DFT results

Compound	Space group	System	Method	Calculated electronic band gap [eV]	measured
B4 C4 Ca1 Sr1	P4/mcc, No. 124	-	HSE12	1.16	-
Br1 Cs1 I1	Cm, No. 8	-	r²SCAN	1.90	-
LaInHgTe3	Cmcm	-	BEEF-vdW	1.03	-
alpha-bismuth oxide	-	+4.5% (001) biaxial strain, out-of-plane dimension fixed	GGA-PBEsol	2.14	unstrained Bi2O3 (P21/c): band gap = 2.8 eV (approximate)
La2CI2	P-3m1	on the lattice of Y2CI2	DFT-LDA	0.00	-
Al4 Ga2 N3 P3	P3m1, No. 156	-	HSEsol	0.00	-
Mo2 Nb1 Si2 V3	Pmm2, No. 25	uniaxially strained by +1% along [010]	HISS	0.00	-
C₁₅H₁₀O₂	P1̄, No. 2	under 1 GPa	GW (G0W0 from r2SCAN)	3.38	-
Ba3 O2 P2 Se6	P3̄m1, No. 164	cell parameters taken from Ba₃P₂O₂S₆	GW (G0W0 from PBEsol)	1.95	-
Lu1 Se4 Ta1	P2/c, No. 13	[001]–[010] shear strain: +3.6%	HSE	1.18	-
Cr3 Sb2 V3	R32, No. 155	under 20 GPa	HSE	0.00	-
Au1 Ni3	P6₃/mmc, No. 194	-	HSE	0.00	-